Computed values

| formula | symmetry | functional | electronic part of the relative permittivity (ε_el) | vibrational part of the static dielectric constant | refr. index | refractive index anisotropy (Δn) | optical reflectivity at photon energies below E_g | electronic part of the polarisability (α_el) [Å³ per formula unit] |
|---|---|---|---|---|---|---|---|---|
| ErFe3(BO3)4 | R32 | r2SCAN+U and HSE06 | 3.83 | 10.4 | 1.96 | 0.077 | 0.105 | 23.0 |